| Compound | Symmetry | Method | Remark | Result |
|---|---|---|---|---|
| MnFe3PtPd | Pmm2, no. 25 | PET-OMat-S (machine-learned potential) | doubtful: the cell is unstable against strain in DFT | shear modulus (Hill average) 90.41 GPa; Young's modulus (Hill average) 242.4 GPa; Poisson's ratio (Hill average) 0.341; longitudinal speed of sound in a polycrystal 5.730 km/s; transverse speed of sound in a polycrystal 2.816 km/s; elastic Debye temperature 403.3 K |
| Na2HgSnSe4 | I-4, no. 82 | DFT-HSE06 | - | lattice constant a 6.670 Å; lattice constant c 11.21 Å; density 4.535 g/cm³; mean distance to the nearest neighbour 2.643 Å; shortest distance between two atoms 2.534 Å |